Simulation summary

crystal, space group, system, method, remark, highest-frequency Γ mode without LO–TO splitting [1/cm]
Li₃Zn, Fm-3m, on the lattice of Li3Au, vdW-DF2, without LO-TO splitting, 378